Simulation summary

At the DFT-HSE06 level, the (10-1) face of RbCrO3Cl (rubidium chlorochromate) (space group No. 14) (top layer Cl, then a half-occupied layer of O and CrO, from the bulk band edges) shows a CBM depth below vacuum of 4.4 eV.
At the DFT-r2SCAN level, the (001) face of TaWB (tantalum tungsten boride) (space group No. 63) (top layer a half-occupied layer of TaWB, then TaWB) shows a specific surface energy of 4.0 J/m².